{"formula": "tetragonal ordered Sc0.5In0.5N", "sg": "P4/mmm", "case": "[100] axis strained uniaxially by -0.5%", "xc": "GW (G0W0@PBEsol)", "computed Eg^dir [eV]": 1.419}
{"formula": "2H-tungsten telluride", "sg": "P6_3/mmc", "case": "biaxially strained by +2.4% in the (0001) plane, cell otherwise fixed", "xc": "HSE06@PBE", "computed Eg [eV]": 1.05, "experiment": "WTe2 (1T', 6-layer polytype): band gap 0.06 eV (quantum spin Hall monolayer on bilayer graphene/6H-SiC, ARPES)"}
{"formula": "monoclinic Ca2Ag3Ga3", "sg": "Pm", "case": "(010) biaxial strain, ε = +1.5%", "xc": "PET-OMat-S (machine-learned potential)", "strain energy [meV per atom]": 2.043, "average in-plane stress (tensile positive) [GPa]": 1.009}
{"formula": "rhombohedral silver tantalate", "sg": "R-3c", "xc": "DFT-PBEsol", "theoretical density [g/cm³]": 9.359, "average nearest-neighbor distance ⟨dNN⟩ [Å]": 2.066, "lattice constant a [Å]": 5.477, "lattice parameter c [Å]": 13.80, "average nearest-neighbor distance at the 6-coordinate Ag site [Å]": 2.591, "experiment": "AgTaO3 (perovskite type): density 9.244 g/cm³ (X-ray cell volume)"}
{"formula": "trigonal tellurium", "case": "(0001) biaxial strain, ε = -0.8%", "xc": "PBE+D3", "lowest optical phonon frequency at Γ (imaginary shown as negative) [cm^-1]": 77.04}
{"formula": "zincblende cadmium sulphide", "xc": "DFT-PBEsol", "isotropic Poisson ratio (VRH)": 0.370, "polycrystalline longitudinal sound velocity [km/s]": 4.205, "transverse wave speed cT in a polycrystalline solid [km/s]": 1.912, "Debye temperature derived from elastic moduli [K]": 220.0, "experiment": "CdS (P63mc): Poisson's ratio 0.38, longitudinal speed of sound 4.5 km/s (300 K), Debye temperature 219 K; CdS (hexagonal, point group 6mm, P63mc): transverse speed of sound 1800 m/s (single crystal, shear mode)"}
{"formula": "Ge4Te3S", "case": "sheet, +0.8% biaxial strain in its plane", "xc": "PBE0@PBE", "computed Eg [eV]": 2.02}
{"formula": "B2 RuGa", "sg": "Pm-3m", "xc": "DFT-PBE", "bulk modulus K [GPa]": 203}